* triclinic Sr2B6O11 (P-1, No. 2): r²SCAN+rVV10 static k value 5.0
* NaSrScBr6 (P-31c): hybrid DFT (HSE06) formation energy -2.00 eV atom⁻¹
* Pd4AuO5 (P42/m): DFT (r2SCAN) net spin moment 0.00 Bohr magnetons per atom
* orthorhombic molybdenum technetium silicide Mo3Tc2Si3 (Fmmm, No. 69): isotropic Eliashberg theory in r²SCAN Tc (isotropic Migdal–Eliashberg) 8.3 K
* orthorhombic barium tungsten oxide Ba2WO5 (Cmc21, No. 36): DD-RSH-CAM with spin-orbit coupling calculated energy by which the lowest direct gap exceeds the band gap with the DD-RSH-CAM functional 0.02 eV
* hexagonal niobium molybdenum nitride Nb3MoN4 (P-6m2, No. 187): Meep, on r²SCAN WGP ER (λ = 365 nm) 53.3 dB, transmittance of the wire-grid polariser at a wavelength of 365 nm 59 %
* rhombohedral titanium iron ruthenium silicide TiFe8Ru2Si9 (R-3m, No. 166), spin-orbit: if heavy: linear response in r²SCAN EPC constant λ (r2SCAN, SOC-corrected where applicable) 0.11
* cubic yttrium palladium sulfide YPd3S4 (Pm-3n, No. 223), spin-orbit: if heavy: isotropic Eliashberg theory in r²SCAN r2SCAN-based isotropic Migdal–Eliashberg critical temperature corrected for spin-orbit interaction where applicable 1.9 K
* Rb4KTlCd2Ga2Se8 (P1): hybrid DFT (HSE06) net spin moment 0.00 Bohr magnetons per atom
* tetragonal bismuth manganese oxide Bi2MnO4 (P42/mbc, No. 135): r²SCAN+U formation energy -1.53 eV atom⁻¹
* monoclinic CdZnSbAs (P21/c, No. 14): Boltzmann equation in r²SCAN r2SCAN BTE coherent share of κ_lat at room temperature 13.81 %, anisotropy factor κ_lat(max)/κ_lat(min) at room temperature from the BTE with the r2SCAN meta-GGA 1.55, smallest principal value of the lattice thermal conductivity tensor at room temperature from the Boltzmann transport equation with r²SCAN 0.94 W/m·K, mean fractional phonon linewidth at room temperature from r²SCAN Boltzmann transport calculations 4.88 %, Tr(κL)/3 at room temperature from DFT (r2SCAN) and the Boltzmann transport equation 1.23 W/m·K
* Fe4CoNi (C2/m): DFT (r2SCAN) largest local moment 2.86 μB, Js 2.33 T, abs((N_↑ − N_↓)/(N_↑ + N_↓)) at EF 71 %, lowest energy among non-FM spin configurations, referenced to FM 163 meV per magnetic atom